| Compound | Space group | System | Theory | Remark | Result |
|---|---|---|---|---|---|
| ordered Hf0.5Zr0.5O2 | No. 7 | Hf-site Al neighboring Zr-site La, polar orthorhombic phase, Hf and Zr in alternate (001) planes, charge -1, spin 1/2, about C1 symmetry, nucleus: Zr with 7 O at 2.06 to 2.28 Å, 2.14 Å from the atom with the most spin | DFT-HSE06 | this charge is never the stable one | ⁹¹Zr nuclear quadrupole coupling constant (NQCC) 30.2 MHz; ηQ 0.38; Voronoi atomic spin population ρ -0.019 electrons; s contribution to the site's PAW-sphere spin magnetisation -0.003 electrons; integrated p spin density inside the atomic PAW sphere -0.001 electrons; atomic d spin population ρd (PAW sphere) -0.014 electrons |
| monoclinic ZrO2 | P21/c | Ca on Zr's site next to Ta on Zr's site, charge -2, spin 1/2, about C1 symmetry, nucleus: Zr with 7 O at 1.98 to 2.34 Å, 3.9 Å from the atom with the most spin | DD-PBE0 on HSE06 geometries | not checked against measurements | ⁹¹Zr nuclear quadrupole coupling constant (NQCC) -33.5 MHz |